PaCu2In in Fm-3m | r2SCAN meta-GGA | plasma energy ħω_p (r2SCAN) 4.23 eV | r2SCAN resistivity of a square wire of width 8 nm at room temperature 26.6 micro-ohm cm | r2SCAN electron-phonon resistivity at 77 K in the Ziman approximation 3.42 micro-ohm cm | τ_Drude (300 K, r2SCAN) 16.6 fs | phonon-limited temperature coefficient of resistivity α (r2SCAN, 300 K) 0.345 % per K | ratio of the largest to the smallest principal resistivity calculated with r2SCAN 1.00
CaAg10Zn2 in Fmmm, No. 69 | r2SCAN meta-GGA | plasma energy ħω_p (r2SCAN) 6.14 eV | r2SCAN resistivity of a square wire of width 8 nm at room temperature 20.4 micro-ohm cm | r2SCAN electron-phonon resistivity at 77 K in the Ziman approximation 1.77 micro-ohm cm | τ_Drude(300 K) 15.1 fs | phonon-limited temperature coefficient of resistivity α (r2SCAN, 300 K) 0.345 % per K | ratio of the largest to the smallest principal resistivity calculated with r2SCAN 1.26